Simulation summary

Cs2TlBiBr6 in Fm-3m, No. 225 / r2SCAN+rVV10 / density: 4.67 g/cc / energy above the convex hull of competing phases: 41 meV/atom / cohesive energy: 2.89 eV/atom